Computed values

TaNbN2 (Imm2), (100) surface, 5.8 Å film by PBEsol -> surface energy 3.53 J/m2
(010) Mg4Se3Te surface (Cm, monoclinic), t_film = 6.5 Å by LDA (remark: doubtful: it includes the strain energy of another functional's geometry) -> surface energy 0.54 J/m2
(110) B2 RuAl surface (Pm-3m, cubic), t_film = 6.4 Å by PBE -> surface energy 2.22 J/m2
hcp Tc (P63/mmc), (10-10) surface, 11.8 Å film by PET-OMat-S (machine-learned potential) -> surface energy 2.57 J/m2
(110) IrCoAl2 surface (Fm-3m, cubic), t_film = 8.3 Å by RPBE (remark: doubtful: it includes the strain energy of another functional's geometry) -> surface energy 1.96 J/m2
(010) Ga-I surface, t_film = 15.3 Å by LDA (remark: doubtful: it includes the strain energy of another functional's geometry) -> surface energy 1.21 J/m2 [observed: Ga (Cmce): mean surface energy 0.767 J/m² (283 to 293 K)]
Ga2NP (R3m), (11-20) surface, 7.1 Å film by PBE+D3(BJ) (remark: doubtful: it includes the strain energy of another functional's geometry) -> surface energy 0.77 J/m2
(001) MnNi2Ge2 surface (Cmcm, orthorhombic), t_film = 9.9 Å by PBE -> surface energy 0.83 J/m2